CsMg2Cd2As3 [Pmmm], neutral As vacancy (4-fold site), 32-atom cell, from the pure elements / r²SCAN+rVV10 (remark: doubtful: it includes the strain energy of another functional's geometry) / formation energy: 2.58 eV
BaZn₃Ga [I4mm], (100) face, 6.7 Å slab / DFT (LDA) (remark: doubtful: it includes the strain energy of another functional's geometry) / surface energy: 0.89 J/m²
La3RhIn3Sn2 [P-62m] / DFT-PBEsol / density of states within about 0.2 eV of the Fermi level: 0.407 states/eV per atom / shear modulus (Hill average): 43.43 GPa / Young's modulus (Hill average): 107.9 GPa / elastic constant C11: 114.1 GPa / elastic constant C12: 41.20 GPa / elastic constant C13: 48.90 GPa
Sc₈RuCu₂ [C2/m], (110) face, 13.4 Å slab / r²SCAN+SOC / density of states within about 0.2 eV of the Fermi level: 0.901 states/eV per atom